When the (0001) MgSi₁₀C₁₀ surface [R3m] is calculated with DFT-r2SCAN (remark: may be polar), the surface formation energy is 1.85 J m-2.
When the (210) surface of Ca3SnTe4 [Pm-3m] is calculated with r2SCAN+rVV10, the surface formation energy is 0.60 J m-2.
When BiAs [Pnma] is calculated with DFT-r2SCAN, the calculated minimum direct energy gap is 0.11 eV.
When Tm₃O₄F [C2/m] is calculated with DFT-r2SCAN, the crystal density is 8.72 g/cm^3.
When Mg₂AlF₇ [P1̄] is calculated with a fit to the RPA's screening (on r2SCAN's bands), the inverse screening length is 1.50 Å⁻¹.
When the (1 1 1) Sc₂GaAl₅ surface [P4/mmm] is calculated with DFT-r2SCAN, the work function φ is 4.02 eV.
We ran r2SCAN+rVV10 on Na₃TaO₄ [C2/c] and found that its crystal density is 5.52 g/cm^3, its formation energy with respect to competing phases is -103 meV/atom and its cohesive energy Ec is 5.44 eV atom⁻¹.
We ran DFT-HSE06 on MgZrN₂ [R3̄m] and found that its E_form is -1.48 eV atom⁻¹.
We ran DFT-r2SCAN on YHfZr4GeNbO16 [P-42m] and found that its bulk elastic modulus is 192 GPa.
When hexagonal BaTiO₃ [P6₃/mmc] is calculated with r2SCANh, of the electrons alone, at long wavelengths, the optical birefringence is 0.060 and the refractive index is 2.259. When it is measured, the refractive index is 2.2 (hexagonal, mean index). When BaTiO3 (P4mm) is measured, the size of the birefringence is 0.064 (single crystal, at 600 nm).
We ran Boltzmann equation in r2SCAN on GaSbO₄ [Cmmm] (temperature: 300) and found that its average κL at 300 K (BTE, r2SCAN) is 33.08 W/m-K, its lattice thermal conductivity along the least conductive direction at 300 K (r2SCAN) is 19.3 W/m-K, its lattice thermal conductivity anisotropy ratio κ_max/κ_min at 300 K (BTE, r2SCAN) is 2.32, its mean relative phonon linewidth at 300 K (BTE, r2SCAN) is 0.91 % and its fraction of the phonon thermal conductivity carried by interband tunneling at 300 K (r2SCAN BTE) is 0.79 %.
When La₃BiThO₄Te [P4mm] is calculated with r2SCAN, harmonic, the r2SCAN-calculated lowest optical vibrational frequency at Γ (minus sign for imaginary modes) is 33 1/cm, the r2SCAN wavenumber of the highest optical mode at Γ excluding the non-analytical term is 522 1/cm, the lowest cell-doubling phonon frequency (r2SCAN, negative if imaginary) is 18 1/cm, the largest-magnitude imaginary frequency in the r2SCAN phonon spectrum (shown as negative, 0 if none) is 0 1/cm, the highest phonon frequency calculated with r2SCAN is 541 1/cm and the average phonon frequency (r2SCAN) is 209 1/cm.
When Bi₃Te₂S₂ [C2/m] is calculated with r2SCAN+rVV10, for the best-conducting or the mean polarisation (remark: above a zero of ε1 at 1.13 eV that is too damped to count), the lowest plasmon energy for the most conductive or the average polarisation is 15.91 eV.
When Cs₄NbInP₄ [I222] is calculated with DFT-HSE06, the atomic volume is 36.4 Å3/atom.
When ZnGa₃ON₃ [R3m] is calculated with HSE06 with spin-orbit coupling where it matters, at 300 K, the electron density-of-states effective mass (HSE06) is 0.21 mₑ.
We ran DFT-r2SCAN on Nd2ReC2 [Pnma] (remark: 4f levels left out) and found that its calculated band gap Eg is 0.00 eV.
We ran DFT-r2SCAN on Ba₄Au₃Sn₃₁ [R3m] and found that its atomic volume is 35.9 Å3/atom.
We ran DFT-HSE06 on La₃Cu₃Sb₄ [I4̄3d] and found that its calculated minimum direct energy gap is 0.56 eV.
We ran DFT-r2SCAN on BaTaN₂ [P4/nmm] and found that its atomic volume is 17.2 Å3/atom.
We ran r2SCAN+rVV10 on Nb2MoPb5Te2 [P4/mmm] and found that its rigidity modulus is 19 GPa and its elastic modulus is 50 GPa.
We ran HSE06 with independent particles, at long wavelengths on LiBiS₂ [Pnma] and found that its Δn(ω→0) (IPA on HSE06 bands) is 0.197 and its long-wavelength refractive index (HSE06-IPA) is 2.63.
We ran DFT-r2SCAN on YbRh₃Ga₂ [P6/mmm] (remark: the magnetic order is undecided) and found that its maximum atomic magnetic moment μ_max is 0.30 μB, its magnetization is 0.04 T, its abs((N_↑ − N_↓)/(N_↑ + N_↓)) at EF is 57 % and its min(E_non-FM) − EFM is 1 meV per magnetic atom.
We ran vdW-DF3-opt2 on Na₄Bi₃ [I4/mmm] and found that its net magnetization is 0.00 μB/atom.
We ran r2SCAN+rVV10 on CsBaBi₂O₆ [Fm3̄m] and found that its rigidity modulus is 81 GPa and its elastic modulus is 200 GPa.